Cd$_{4}$MgSeS$_{4}$ (I$\bar{4}$, #82); PET-OMAD-S+D3(BJ) (machine-learned potential); atomic volume: 24.1 Å3/atom